Simulation summary

Within r2SCAN+rVV10, the reaction Zr-O + HBr → Zr-Br + H-O of one molecule with one Zr-O bond in ZrO<sub>2</sub> (amorphous) (product state, one 2.01 Å Zr–O bond chosen for a low-energy product, attacked Zr bonded to 7 O, leaving O bonded to 2 Zr at 146° to the reacting bond) (remark: a learned potential made the glass; other bonds change too; the molecule falls apart with no barrier; the attacked bond doesn't fully break) is found to have a r(Zr_attacked–O_leaving) of 2.16 Å, a distance of the molecule's bromine atom from the attacked zirconium atom of 3.03 Å, a d(Br_molecule–H_transferred) of 3.69 Å and a distance d(O–H) between the leaving and transferred atoms of 0.97 Å.